First-principles data

Task: estimate the RPBE ΔSCF on r2SCAN+rVV10 geometries result for a surface Mo atom (bonded to 10 Mo, and to O, C and Cu of the adsorbate; level with the adsorbate-free surface's top heavy atom) beside the adsorbed product of the step Cu(acac)2 → Cu(acac)* + acac* on bare Mo(110) (coverage 0.89 per nm²) (remark: its lab check passed, but had no case like this; the product may have lower forms).
Answer: Fermi-referenced Mo 3d5/2 XPS binding energy calibrated to a single measured peak 227.94 eV and ΔBE(Mo 3d5/2) vs. the substrate peak 0.04 eV